amorphous Si20.1B9P3.6Li3.2O64.2 | r2SCAN with HSE06's shift (remark: a learned potential made the glass) | calculated Tauc optical gap 7.84 eV | RI at 633 nm 1.462
amorphous Ti18.4Nb11.4Y1.9O68.3 | r2SCAN with HSE06's shift (remark: a learned potential made the glass) | calculated Tauc optical gap 4.00 eV | RI at 633 nm 2.362
amorphous Si50Ge29Mg21 oxide | r2SCAN with HSE06's shift (remark: a learned potential made the glass) | calculated Tauc optical gap 5.29 eV | RI at 633 nm 1.576
amorphous Al14.6Mg14.6Hf11.4O59.3 | r2SCAN with HSE06's shift (remark: a learned potential made the glass) | calculated Tauc optical gap 5.75 eV | RI at 633 nm 1.814
amorphous Ti18.5Hf8.4Ta5.5O67.6 | r2SCAN with HSE06's shift (remark: a learned potential made the glass) | calculated Tauc optical gap 4.09 eV | RI at 633 nm 2.291
amorphous Hf38O34.1N27.9 | r2SCAN with HSE06's shift (remark: a learned potential made the glass) | calculated Tauc optical gap 3.21 eV | RI at 633 nm 2.419
amorphous Hf17Al16.2La1.8Si1.8O60N3.2 | r2SCAN with HSE06's shift (remark: a learned potential made the glass) | calculated Tauc optical gap 5.35 eV | RI at 633 nm 1.939
amorphous Si26Na12Mg2O60 | r2SCAN with HSE06's shift (remark: a learned potential made the glass) | calculated Tauc optical gap 5.94 eV | RI at 633 nm 1.495
amorphous Al82Hf18 oxide | r2SCAN with HSE06's shift (remark: a learned potential made the glass) | calculated Tauc optical gap 5.84 eV | RI at 633 nm 1.762
amorphous Al40.3Hf4O30.1N25.6 | r2SCAN with HSE06's shift (remark: a learned potential made the glass) | calculated Tauc optical gap 4.33 eV | RI at 633 nm 1.934
amorphous B17.8Zn15.8P6.9O59.6 | r2SCAN with HSE06's shift (remark: a learned potential made the glass) | calculated Tauc optical gap 5.22 eV | RI at 633 nm 1.638
amorphous Ge17.5Ti7.3Si6.3Nb2O67 | r2SCAN with HSE06's shift (remark: a learned potential made the glass) | calculated Tauc optical gap 4.91 eV | RI at 633 nm 1.743
amorphous B24.4Si10.4Li5.2O60 | r2SCAN with HSE06's shift (remark: a learned potential made the glass) | calculated Tauc optical gap 7.65 eV | RI at 633 nm 1.480
amorphous Sn19.4In6.5W6.5O67.7 | r2SCAN with HSE06's shift (remark: a learned potential made the glass) | calculated Tauc optical gap 3.33 eV | RI at 633 nm 2.075
amorphous Al36Ba25Zn25Si14 oxide | r2SCAN with HSE06's shift (remark: a learned potential made the glass) | calculated Tauc optical gap 4.16 eV | RI at 633 nm 1.716
amorphous Ge31S69 | r2SCAN with HSE06's shift (remark: a learned potential made the glass; this method failed a lab check: Tauc gap, between like materials) | calculated Tauc optical gap 2.30 eV
amorphous Si18.2Ti9.1Zn9.1O63.6 | r2SCAN with HSE06's shift (remark: a learned potential made the glass) | calculated Tauc optical gap 4.56 eV | RI at 633 nm 1.743
amorphous Y30.8Ti7.7O61.5 | r2SCAN with HSE06's shift (remark: a learned potential made the glass) | calculated Tauc optical gap 4.62 eV | RI at 633 nm 2.075
amorphous Hf29.6La4.4O65.9 | r2SCAN with HSE06's shift (remark: a learned potential made the glass) | calculated Tauc optical gap 5.46 eV | RI at 633 nm 2.098
amorphous AgAsS (atomic ratio Ag:As:S = 5:37:58) | r2SCAN with HSE06's shift (remark: a learned potential made the glass; this method failed a lab check: Tauc gap, between like materials) | calculated Tauc optical gap 1.81 eV
amorphous Al28.8Y11.2O60 | r2SCAN with HSE06's shift (remark: a learned potential made the glass) | calculated Tauc optical gap 5.84 eV | RI at 633 nm 1.772
amorphous SnAsTeSe (atomic ratio Sn:As:Te:Se = 14:5:9:72) | r2SCAN with HSE06's shift (remark: a learned potential made the glass; this method failed a lab check: Tauc gap, between like materials) | calculated Tauc optical gap 1.19 eV
amorphous Hf24.1Mg8.4Si5.7O48.7N13 | r2SCAN with HSE06's shift (remark: a learned potential made the glass) | calculated Tauc optical gap 4.22 eV | RI at 633 nm 2.075
amorphous Hf16.5Y11Al9.2O63.3 | r2SCAN with HSE06's shift (remark: a learned potential made the glass) | calculated Tauc optical gap 5.57 eV | RI at 633 nm 1.983